crystal, space group, system, method, result
ordered PbHf0.5Zr0.5S3, Pmm2, in the Pb2HfTiS6 lattice, PBE, mean nearest-neighbour distance 2.505 angstrom; mean distance between the zirconium site and the 5 closest atoms 2.483 angstrom
InAlGa3Sb5, Pm, "+3% uniaxial strain along [001], other dimensions held", PBEsol, mean nearest-neighbour distance 2.700 angstrom; shortest bond length from Sb to its first coordination sphere 2.683 angstrom; longest Sb bond length in the first coordination shell 2.863 angstrom